{"compound": "bare RuAl(110)", "system": "surface Ru atom (bonded to H, 6 Al and 4 Ru, and to C and Hf of the adsorbate; 0.2 Å above the adsorbate-free surface's top heavy atom) beside reacted HfCp(NMe2)3 (split into C11H22HfN3 (on Al and Ru) and H (on Ru)), coverage 1.00 per nm²", "method": "RPBE ΔSCF on r²SCAN+rVV10 geometries", "remark": "its lab check passed, but had no case like this; other products may be lower", "ΔEB(Ru 3d5/2) relative to the substrate line [eV]": 0.69}